tetragonal Ca2MgPt7P3 in I-4m2, No. 119 was studied in DFT-r2SCAN, where its average QTAIM atomic volume of Ca equals 12.2 Å^3, its average QTAIM atomic volume of Mg equals 5.2 Å^3, its average QTAIM atomic volume of Pt equals 20.7 Å^3 and its average QTAIM atomic volume of P equals 14.7 Å^3. Within DFT-r2SCAN, Ca5Pd4Pt in P4/mmm is found to have an average QTAIM atomic volume of Ca of 13.3 Å^3, an average QTAIM atomic volume of Pd of 29.3 Å^3 and an average QTAIM atomic volume of Pt of 30.1 Å^3. Within DFT-r2SCAN, monoclinic LiCaGdSe3 in C2/m, No. 12 is found to have an average QTAIM atomic volume of Li of 3.9 Å^3, an average QTAIM atomic volume of Ca of 14.7 Å^3, an average QTAIM atomic volume of Gd of 17.1 Å^3 and an average QTAIM atomic volume of Se of 37.1 Å^3. Within DFT-r2SCAN, monoclinic CoRhSe4 in P2_1/c, No. 14 is found to have an average QTAIM atomic volume of Co of 11.4 Å^3, an average QTAIM atomic volume of Rh of 15.6 Å^3 and an average QTAIM atomic volume of Se of 20.1 Å^3. tetragonal BaPd2SnP in P4/nmm, No. 129 was studied in DFT-r2SCAN, where its average QTAIM atomic volume of Ba equals 24.1 Å^3, its average QTAIM atomic volume of Pd equals 20.4 Å^3, its average QTAIM atomic volume of Sn equals 23.2 Å^3 and its average QTAIM atomic volume of P equals 19.5 Å^3. Within DFT-r2SCAN, Ca2SiS4 in P21 is found to have an average QTAIM atomic volume of Ca of 13.8 Å^3, an average QTAIM atomic volume of Si of 5.4 Å^3 and an average QTAIM atomic volume of S of 31.0 Å^3. NiPt in P2 was studied in DFT-r2SCAN, where its average QTAIM atomic volume of Ni equals 10.5 Å^3 and its average QTAIM atomic volume of Pt equals 16.0 Å^3. Within DFT-r2SCAN, rhombohedral BaCu3S3 in R-3, No. 148 is found to have an average QTAIM atomic volume of Ba of 26.1 Å^3, an average QTAIM atomic volume of Cu of 13.3 Å^3 and an average QTAIM atomic volume of S of 25.3 Å^3. Within DFT-r2SCAN, Nb4Co5Bi5 in I-4 is found to have an average QTAIM atomic volume of Nb of 15.8 Å^3, an average QTAIM atomic volume of Co of 15.2 Å^3 and an average QTAIM atomic volume of Bi of 26.4 Å^3. Within DFT-r2SCAN, tetragonal BaCuIn6 in P4/mmm, No. 123 is found to have an average QTAIM atomic volume of Ba of 29.3 Å^3, an average QTAIM atomic volume of Cu of 18.1 Å^3 and an average QTAIM atomic volume of In of 27.4 Å^3. Within DFT-r2SCAN, trigonal KLiTiF6 in P312, No. 149 is found to have an average QTAIM atomic volume of K of 20.4 Å^3, an average QTAIM atomic volume of Li of 2.9 Å^3, an average QTAIM atomic volume of Ti of 6.5 Å^3 and an average QTAIM atomic volume of F of 16.1 Å^3. BaWN3 in C2 was studied in DFT-r2SCAN, where its average QTAIM atomic volume of Ba equals 26.3 Å^3, its average QTAIM atomic volume of W equals 13.6 Å^3 and its average QTAIM atomic volume of N equals 17.3 Å^3.